DFT results

1. infinite-layer SrCuO2 in P4/mmm, +1.2% uniaxial strain along [110]: DFT-PBEsol density of electronic states g(E) within roughly 0.2 eV on either side of the Fermi level 0.180 states/eV per atom, mean Fermi speed 6.692 10⁵ m/s, Drude plasma energy ħω_p averaged over directions 4.105 eV, direction-averaged ρλ 20.20 10⁻¹⁶ Ω m², strain energy 1.467 meV atom⁻¹, uniaxial normal stress (compression negative) 3.028 GPa
2. TaZrSi₂ in Pmc2₁, orthorhombic: TM calculated band gap 0.0 eV
3. NiPt₂Fe in P4/mmm, tetragonal, under biaxial strain of -0.5% in the (001) plane: DFT-HSE06 lowest zone-centre optic mode frequency (negative when imaginary) 101.8 cm⁻¹
4. Be₂HgPbTe₄ in P3m1, trigonal: DFT-HSE06 calculated band gap 0.0 eV
5. GaB3As2PSb in Cm: DFT-PBEsol atomic volume 16 Å³/atom
6. ZnHg₃SeTe₃ in Pmm2, orthorhombic, under biaxial strain of +2.4% in the (001) plane: r2SCAN+D4 atomic volume 32 Å³/atom
7. ordered In₀.₅Al₀.₅N in R-3m, rhombohedral: PBEsol on HSE06 bands + spin-orbit coupling direction-averaged μ_e at 300 K 1120 cm² V⁻¹ s⁻¹, electron mobility perpendicular to the c axis at 300 K 1072 cm² V⁻¹ s⁻¹, c-axis electron mobility μ_n (300 K) 1218 cm² V⁻¹ s⁻¹, directionally averaged hole mobility at 300 K 73.81 cm² V⁻¹ s⁻¹, hole mobility perpendicular to the c axis at 300 K 52.24 cm² V⁻¹ s⁻¹, out-of-plane (c-axis) hole mobility at 300 K 117.0 cm² V⁻¹ s⁻¹
8. Ta8Al2SiGe in P422: DFT-PBEsol E_f -0.3 eV atom⁻¹
9. ZnPtTi in P4/nmm, tetragonal: DFT-r2SCAN calculated band gap 0.0 eV
10. Sc3Ru2Si in P4/mmm, on the lattice of Sc3Ru2Ga: DFT-PBEsol electrical resistivity at 300 K 9 uOhm cm
11. CuLaBaO₄ in I4mm, tetragonal, under biaxial strain of +1% in the (001) plane: DFT-r2SCAN (remark: without LO-TO splitting) top zone-centre optical mode 536 cm⁻¹
12. ZnAuCuZr in F-43m, cubic: TM (remark: doubtful: it includes the strain energy of another functional's geometry) E_f -0.3 eV atom⁻¹
13. AlB2-type MnB2 in P6/mmm, +1.5% uniaxial strain along [1-100], other dimensions held: DFT (LDA) net spin moment 0.0 Bohr magnetons per atom; vs experiment: unstrained MnB2 (P6/mmm): saturation moment per atom = 0.19 μB (per Mn atom, corrected for Mn3B4 impurity)
14. SnHg₂GeAs₃P in P1, triclinic: DFT-r2SCAN ρ_calc 6.739 g/cc, mean distance to the closest neighbouring atom 2.464 Å, lattice parameter along the a axis 5.985 Å, lattice parameter b 6.008 Å, c lattice constant 7.167 Å, average distance d_avg from P to the 4 nearest atoms 2.500 Å
15. Ga₃TlTe₄S₄ in P1, triclinic: DFT-r2SCAN atomic volume 28 Å³/atom
16. W₂CSi in Pmn2₁, orthorhombic: BLYP (remark: doubtful: it includes the strain energy of another functional's geometry) E_f 0.2 eV atom⁻¹
17. AlMn₃V₂ in P4/mmm, tetragonal: DFT-r2SCAN (remark: doubtful) atomic volume 14 Å³/atom
18. Cs2LiInF6 in P-3m1, +0.75% shear strain between [11-20] and [0001]: DFT-HSE06 calculated lowest direct band-gap energy E_dir 7.726 eV, strain energy 0.011 meV atom⁻¹, shearing stress (τ) 0.024 GPa
19. Na₂HOCl in P2₁/m, monoclinic: OFR2 atomic volume 15 Å³/atom
20. AgBiOTe in P4/nmm: SevenNet-l3i5 (machine-learned potential) lowest zone-centre optic mode frequency (negative when imaginary) 20.32 cm⁻¹
21. MoNb₇ in I4/mmm, tetragonal: DFT-r2SCAN density of electronic states g(E) within roughly 0.2 eV on either side of the Fermi level 1.255 states/eV per atom
22. PdBaO₃ in P6₃mc, hexagonal, uniaxial strain ε = -1.2% along [11-20]: r2SCAN+D3(BJ)-ATM+SOC strain energy 0.777 meV atom⁻¹, uniaxial normal stress (compression negative) -1.410 GPa
23. ZnCaC₂N₄ in R-3m, rhombohedral, m/n superlattice, m = 2, n = 2: DFT (LDA) (remark: doubtful: it includes the strain energy of another functional's geometry) E_f -0.7 eV atom⁻¹
24. SbNO in P-4: DFT-r2SCAN (remark: doubtful: two programs disagree under PBEsol) c lattice constant 7.046 Å